formula  functional  remark  distance from the Li atom to its nearest neighbour, Mo (charge +1) [Å]  Bader charge of the Li atom (charge +1) [e]  net spin moment (charge 0) [μB]  distance from the Li atom to its nearest neighbour, Mo (charge 0) [Å]  Bader charge of the Li atom (charge 0) [e]  distance from the Li atom to its nearest neighbour, Mo (charge -1) [Å]
lithium interstitial embedded in the layer of an unsupported 2H-MoTe<sub>2</sub> monolayer  HSE06  the same atoms are lower as another defect; such sites, shapes and spins missed their lab check  2.40  0.79  3  2.40  0.80  2.38